DFT results

## near-interface Pt–H complex (Pt on the Si site) in SiO₂/Si(001), 3.6 Å deep in Si, measured from interface 1
TASK results
remark: one site in one model; not checked against measurements
ε(+1/0) − E_VBM, Si: 0.03 eV
ε(0/-1) − E_VBM, Si: 0.44 eV

## Si vacancy near the interface of a HfO₂/SiO₂ stack on Si(110), 0.8 Å into the Si from interface 1, the upper (110) face of Si against SiO2, at a site bonded to 1 O + 3 Si
TASK results
remark: one site in one model; one charge is only metastable; includes a wider rearrangement of the stack; the carrier is trapped on other atoms nearby; the same calculation in HSE06 missed its lab check
ε(0/-1) − E_VBM, Si: 1.19 eV
ε(-1/-2) − E_VBM, Si: 1.75 eV

## single Si vacancy in the near-interface region of HfO₂ on (001)-oriented Si, 4.6 Å into the Si from interface 2, the lower (001) face of Si against HfO2, at a site bonded to 4 Si
HISS results
remark: one site in one model; a nearby site is lower; a lower state of another sort isn't counted; the defect moves or rebonds away from this site; not converged with the cell's size; the same calculation in HSE06 missed its lab check
ε(0/-1) − E_VBM, Si: 1.06 eV
ε(-1/-2) − E_VBM, Si: 1.34 eV